With LDA+SOC, we obtain for orthorhombic Ge1 Nb2 Ti1 in Cmcm, No. 63 a density of states within about 0.2 eV of the Fermi level of 0.784 states/eV per atom.
Calculations on tetragonal Fe1 In3 Ir4 in P4/mmm, No. 123 (on the lattice of FeIr4Al3) with DFT (LDA) yield a density of states within about 0.2 eV of the Fermi level of 0.843 states/eV per atom, a spin polarisation near the Fermi level of -74.58 % and a largest spin moment on one atom of 2.712 μB.